Simulation summary

We ran DFT (PBEsol) on Zr2Pd2InBi (space group #122) and found that its B_0 is 122 GPa.